Calculated properties

LDA run on In5GaP3As3 (Pm), neutral In vacancy (site 4 of 5), 24-atom cell finished: theoretical electronic gap between occupied and empty levels = 0.000 eV
r2SCAN+rVV10 run on ZrBr₂Cl (Amm2), Vac_Cl[0] center, 32 atoms per supercell finished: theoretical electronic gap between occupied and empty levels = 0.000 eV
PBEsol run on MgB₄ (Pnma), Fe_B center (6-fold site), 1 of 32 replaced (remark: doubtful: the moment doesn't fit the electron count, so bands are partly filled on this k-mesh) finished: theoretical electronic gap between occupied and empty levels = 0.000 eV
PBEsol run on In₃GaAs₄ (Pmm2), Si_In center (site 2 of 2), 1 of 12 replaced finished: theoretical electronic gap between occupied and empty levels = 0.000 eV
PBEsol run on Cs₃Li₃Fe₃AsS₅ (P1), distant pair (remark: doubtful: the cell isn't fully relaxed) finished: theoretical electronic gap between occupied and empty levels = 0.000 eV
DD-r2SCANH run on Mg₂ZrO₄ (I4₁/amd), Au_Mg center, 1 of 8 replaced finished: theoretical electronic gap between occupied and empty levels = 3.207 eV, net spin magnetisation per cell = 1 Bohr magnetons, highest spin moment of any atom = 0.593 Bohr magnetons
MS-PBEl run on Ti₆Ga₂O (Fm3̄m) finished: theoretical electronic gap between occupied and empty levels = 0.095 eV
HSE06 run on wurtz-stannite Ag₂CdGeS₄, Cl_S center (site 1 of 3), 1 of 16 replaced finished: theoretical electronic gap between occupied and empty levels = 0.000 eV
PBEsol run on MgZn3S2Te2 (P3m1), Cu substituting for Mg (next to 3 S and 1 Te), 1 in 6 finished: theoretical electronic gap between occupied and empty levels = 0.000 eV
LDA run on SnGe₆Si (P3m1), As_Ge center (site 8 of 12), 1 of 36 replaced finished: theoretical electronic gap between occupied and empty levels = 0.000 eV
HSE06 run on Hg₇SeTe₆ (Cm) finished: theoretical electronic gap between occupied and empty levels = 0.019 eV
HSE06 run on In₅Al₂Sb₇ (P1), Sb_In[0] center (site 2 of 3), 42 atoms per supercell finished: theoretical electronic gap between occupied and empty levels = 0.418 eV
PBEsol+D3(BJ) run on InGa₇P₅As₃ (Cm), Ge_Ga center (site 6 of 7), 7.14% Ge doping finished: theoretical electronic gap between occupied and empty levels = 0.000 eV
BLYP run on SrAu₄Sn (F4̄3m), Ba_Sr center, 1 of 4 replaced finished: theoretical electronic gap between occupied and empty levels = 0.000 eV
PBEsol run on In6AlSb7 (Imm2), neutral Al interstitial, 28-atom cell finished: theoretical electronic gap between occupied and empty levels = 0.000 eV
r2SCAN+rVV10 run on Nb₃Al₂C (P4₁32), Cr_Nb center, 1 of 24 replaced (remark: doubtful: the moment doesn't fit the electron count, so bands are partly filled on this k-mesh) finished: theoretical electronic gap between occupied and empty levels = 0.000 eV
SOGGA11 run on CuIrGeS₄ (Imma), Vac_Ge[0] center, 28 atoms per supercell finished: theoretical electronic gap between occupied and empty levels = 0.000 eV
LDA run on Ga₄AsSb₃ (Cm), Vac_Ga[0] center (site 1 of 6), 32 atoms per supercell finished: theoretical electronic gap between occupied and empty levels = 0.000 eV
PBEsol run on InGaPAs (R3m), Vac_Ga[0] center (site 4 of 4), 48 atoms per supercell finished: theoretical electronic gap between occupied and empty levels = 0.000 eV
evGW0@r2SCAN run on Hf₃ZrO₈ (Pm), P_O center (site 2 of 8), 1 of 16 replaced finished: theoretical electronic gap between occupied and empty levels = 1.552 eV
HISS run on chalcopyrite ZnSiAs₂, Nb_Zn center, 6.25% Nb doping finished: theoretical electronic gap between occupied and empty levels = 0.799 eV, net spin magnetisation per cell = 1 Bohr magnetons, highest spin moment of any atom = 0.692 Bohr magnetons
DD-r2SCANH run on K₂Na₂SSe (P4mm), Vac_Se[0] center, 48 atoms per supercell finished: theoretical electronic gap between occupied and empty levels = 2.372 eV
SCAN+rVV10 run on PdGeS (Pca2₁), Tl_Ge center, 1 of 8 replaced finished: theoretical electronic gap between occupied and empty levels = 0.000 eV
LDA run on In₄GaAs₄Sb (Imm2) finished: theoretical electronic gap between occupied and empty levels = 0.000 eV